Simulation summary

According to r2SCAN meta-GGA, orthorhombic W3S8O (Cmmm) (remark: doubtful: the cell and its end members may not have kept one structure) has a ΔE_mix vs. P6/mmm WO3 and P6/mmm WS3 of 188.4 meV per atom.

According to DFT (PBEsol), hexagonal WS2O (P6/mmm) (remark: doubtful: the cell and its end members may not have kept one structure) has a ΔE_mix vs. P6/mmm WO3 and P6/mmm WS3 of 2.713 meV per atom.